{"compound": "NaTaO3", "space_group": "R3c, #161", "method": "r2SCAN", "maximum thickness-extensional electromechanical coupling k_t² [%]": 10.7, "highest longitudinal piezoelectric charge constant [pC/N]": 25.0, "highest longitudinal piezoelectric stress constant [C/m2]": 4.96, "highest e31,f of a substrate-clamped film [C/m2]": 3.53, "g33,max [mV m/N]": 26.9, "highest thin-film figure of merit for energy harvesting (e31,f²/ε) [GPa]": 14.8}
{"compound": "Na2PbSnF6", "space_group": "R3", "method": "r2SCAN", "maximum thickness-extensional electromechanical coupling k_t² [%]": 41.9, "highest longitudinal piezoelectric stress constant [C/m2]": 1.52, "highest e31,f of a substrate-clamped film [C/m2]": 1.98, "highest thin-film figure of merit for energy harvesting (e31,f²/ε) [GPa]": 19.9, "hydrostatic piezoelectric strain constant [pC/N]": 32.6, "minimum principal piezoelectric strain coefficient for a field along the polar axis [pC/N]": 9.9}
{"compound": "TlErP2Se6", "space_group": "P21", "method": "r2SCAN+rVV10", "maximum thickness-extensional electromechanical coupling k_t² [%]": 0.5, "highest longitudinal piezoelectric charge constant [pC/N]": 4.1, "highest longitudinal piezoelectric stress constant [C/m2]": 0.17, "highest e31,f of a substrate-clamped film [C/m2]": 0.12, "g33,max [mV m/N]": 38.2, "highest thin-film figure of merit for energy harvesting (e31,f²/ε) [GPa]": 0.1}
{"compound": "Sr3CdZn5O9", "space_group": "Cc", "method": "r2SCAN", "maximum thickness-extensional electromechanical coupling k_t² [%]": 12.0, "highest longitudinal piezoelectric charge constant [pC/N]": 23.5, "highest longitudinal piezoelectric stress constant [C/m2]": 1.43, "highest e31,f of a substrate-clamped film [C/m2]": 1.62, "g33,max [mV m/N]": 152.8, "highest thin-film figure of merit for energy harvesting (e31,f²/ε) [GPa]": 22.0}
{"compound": "K2O2", "space_group": "P-62m, #189", "method": "r2SCAN", "maximum thickness-extensional electromechanical coupling k_t² [%]": 1.0, "highest longitudinal piezoelectric charge constant [pC/N]": 6.0, "highest longitudinal piezoelectric stress constant [C/m2]": 0.17, "highest e31,f of a substrate-clamped film [C/m2]": 0.26, "g33,max [mV m/N]": 115.0, "highest thin-film figure of merit for energy harvesting (e31,f²/ε) [GPa]": 1.3}
{"compound": "Li4Al3Ge3O12I", "space_group": "P-43n, #218", "method": "r2SCAN", "maximum thickness-extensional electromechanical coupling k_t² [%]": 0.7, "highest longitudinal piezoelectric charge constant [pC/N]": 2.4, "highest longitudinal piezoelectric stress constant [C/m2]": 0.19, "highest e31,f of a substrate-clamped film [C/m2]": 0.17, "g33,max [mV m/N]": 49.6, "highest thin-film figure of merit for energy harvesting (e31,f²/ε) [GPa]": 0.6}
{"compound": "TiPN3", "space_group": "Amm2, #38", "method": "r2SCAN", "maximum thickness-extensional electromechanical coupling k_t² [%]": 3.5, "highest longitudinal piezoelectric charge constant [pC/N]": 13.0, "highest longitudinal piezoelectric stress constant [C/m2]": 1.91, "highest e31,f of a substrate-clamped film [C/m2]": 2.48, "g33,max [mV m/N]": 54.5, "highest thin-film figure of merit for energy harvesting (e31,f²/ε) [GPa]": 19.8}
{"compound": "Lu2(CN2)3", "space_group": "R32, #155", "method": "r2SCAN", "maximum thickness-extensional electromechanical coupling k_t² [%]": 0.0, "highest longitudinal piezoelectric charge constant [pC/N]": 1.0, "highest longitudinal piezoelectric stress constant [C/m2]": 0.03, "g33,max [mV m/N]": 23.1, "hydrostatic piezoelectric strain constant [pC/N]": 0.0, "maximum shear piezoelectric coefficient [pC/N]": 2.3}
{"compound": "LiI", "space_group": "P6_3mc, #186", "method": "r2SCAN+rVV10", "maximum thickness-extensional electromechanical coupling k_t² [%]": 3.4, "highest longitudinal piezoelectric charge constant [pC/N]": 14.6, "highest longitudinal piezoelectric stress constant [C/m2]": 0.20, "highest e31,f of a substrate-clamped film [C/m2]": 0.21, "g33,max [mV m/N]": 302.0, "highest thin-film figure of merit for energy harvesting (e31,f²/ε) [GPa]": 0.9}
{"compound": "Ba3WO5Cl2", "space_group": "Imm2, #44", "method": "r2SCAN+rVV10", "maximum thickness-extensional electromechanical coupling k_t² [%]": 28.9, "highest longitudinal piezoelectric charge constant [pC/N]": 28.9, "highest longitudinal piezoelectric stress constant [C/m2]": 2.05, "highest e31,f of a substrate-clamped film [C/m2]": 0.73, "g33,max [mV m/N]": 156.3, "highest thin-film figure of merit for energy harvesting (e31,f²/ε) [GPa]": 4.8}
{"compound": "BaTeF6", "space_group": "Fdd2", "method": "r2SCAN", "maximum thickness-extensional electromechanical coupling k_t² [%]": 15.6, "highest longitudinal piezoelectric charge constant [pC/N]": 18.3, "highest longitudinal piezoelectric stress constant [C/m2]": 0.75, "highest e31,f of a substrate-clamped film [C/m2]": 0.31, "g33,max [mV m/N]": 226.7, "highest thin-film figure of merit for energy harvesting (e31,f²/ε) [GPa]": 1.3}
{"compound": "RbNa2Nb3O9", "space_group": "Pmc2_1, #26", "method": "r2SCAN+rVV10", "maximum thickness-extensional electromechanical coupling k_t² [%]": 48.5, "highest longitudinal piezoelectric charge constant [pC/N]": 138.3, "highest longitudinal piezoelectric stress constant [C/m2]": 6.17, "highest e31,f of a substrate-clamped film [C/m2]": 9.65, "g33,max [mV m/N]": 112.3, "highest thin-film figure of merit for energy harvesting (e31,f²/ε) [GPa]": 101.5}